First-principles data

formula	system	functional	remark	Cu-O distance in the transition state (breaking bond) [Å]	C-O distance in the transition state (forming bond) [Å]	magnitude of the transition state's imaginary frequency (rigid slab) [cm-1]	net Bader charge on the adsorbate in the transition state [e]	zero-point correction to the forward barrier [eV]
the reaction Cu(hfac)(cod)* + O* → Cu(cod)* + CF3C(O)2CHC(CF3)O* on Cu(111)	cod: 1,5-cyclooctadiene, hfac: hexafluoroacetylacetonate	rev-vdW-DF2	the saddle is only one stage's, and another may be higher; DFT didn't follow the whole path	2.04	1.87	262	-1.34	-0.06